First-principles data

Compound & Case & Functional & Remark & Result \\
\hline
thermal ALD of NiSi on Ni/Si-terminated NiSi(111) from Ni(CO)4, then Si2H6 & doses: 10 Pa for 2 s then 100 Pa for 10 s, with 5 s purges & a mean-field microkinetic model on r²SCAN+rVV10//rev-vdW-DF2 (worse than guessing on published processes) & this model missed its lab check; growth from the precursor alone may be false; the model has no sink for the precursor's carbon, so any that stays limits growth; unlimited, CVD-like growth from an endless supply of gas, off the film's composition, with solid C favoured; the amount may depend on the film's assumed reach & net growth per cycle (GPC) of Ni at 400 °C 86 atoms/nm²; net growth per cycle (GPC) of Si at 400 °C 170 atoms/nm² \\
Cu on Ni's site in amorphous Zr61Ni39 & mean over sites & RPBE on r²SCAN geometries & the same calculation in r2SCAN missed its lab check; a learned potential made the glass; only 2 sites gave a value; sites were chosen for an easy hop of the host's atom & vacancy-hop activation energy relative to Ni self-diffusion (migration barrier difference minus binding energy) -0.03 eV \\